First-principles data

Calculations on YZnP (space group P-6m2) (on the lattice of YCuP) with GGA-PBEsol yield a DOS within ~0.2 eV of EF of 0.111 states/eV per atom, a (ρλ)_avg over directions of 80.06 10⁻¹⁶ Ω m² and a bulk resistivity × MFP, basal plane of 80.43 10⁻¹⁶ Ω m². With LDA, we obtain for MnNbPt2 (space group P4/mmm) a total magnetic moment per atom of 0.44 Bohr magnetons per atom. Calculations on BiGaWO6 (space group P312) with r²SCAN+D3(BJ) yield an electron effective mass of 0.73 m_0. Calculations on La2Hf2O5Se2 (space group I4/mmm) with HSE yield a calculated smallest valence-to-conduction band gap at the same k-point of 2.812 eV. Calculations on Nb2RuNi (space group P4/mmm) with HSE yield a volume of 14.7 A^3/atom. With vdW-DF-cx, we obtain for Na3AgCl3Br (space group Pm-3m) a heat of formation of -1.62 eV/atom. Calculations on In3NO3 (space group R-3m) with r²SCAN+rVV10 yield a heat of formation of -1.37 eV/atom. With r²SCAN, we obtain for MgAg2Al2 (space group C2/m) (+3.6% biaxial strain in the (001) plane) a volume of 17.9 A^3/atom.